Simulation summary

r2SCAN ΔSCF on HSE06 geometries gives a Si atom (bonded to 1 O at 1.66 Å, 1 S at 2.13 Å and 2 Si at 2.29 to 2.31 Å; bonded to the added S; 0.8 Å into the Si from the Si/SiO2 interface at the channel's upper face) at a Si dangling bond (backed by two Si and one O) with added SH (charge 0; at the Si/SiO2 interface at the channel's upper face) in a stack of Si(001)/SiO2/HfO2 stack (remark: atoms' shifts narrowly missed their lab check; one small model of the interface; the frozen core made Si's shifts 12% too large in test molecules) a Si 2p core-level shift relative to the mean binding energy inside defect-free Si of 1.29 eV.